Calculated properties

Y4RuCu2Zn (space group R-3m), (11-20) surface, 4.9 Å film by r2SCAN meta-GGA → electron work function 2.96 eV
FeIr4Ru4(101) slab (space group I4/mmm, No. 139), 3.4-Å-thick slab by DFT (PBEsol) → calculated electronic band gap 0.00 eV
Al2NiRh (space group P4/mmm, No. 123), Fe atom occupying an Al lattice site (site 1 of 2), site fraction 1/12 by r2SCAN meta-GGA → N(E) within ~0.4 eV of EF 0.456 states/eV per atom, near-EF spin polarization -8.55 %, total magnetic moment per cell 4.348 μB, largest on-site spin moment 3.266 μB
zirconium trisulphide (space group P2_1/m, No. 11), nanosheet, 2-layer slab by r2SCAN+D3(BJ) → electron affinity (EA) 4.80 eV